DFT results

| crystal | space group | system | functional | result |
|---|---|---|---|---|
| NbP | I41md | holes | HSE06 + SOC | max. power factor/τ (T = 300 K) 14 ×10¹⁰ W/(m K² s); max. power factor/τ (T = 600 K) 34 ×10¹⁰ W/(m K² s); max. power factor/τ (T = 900 K) 45 ×10¹⁰ W/(m K² s) |
| Sr5Bi2Te2S6 | P-3m1 | - | r²SCAN+rVV10 | heat capacity per unit mass at constant volume and 298 K 0.274 J g⁻¹ K⁻¹ |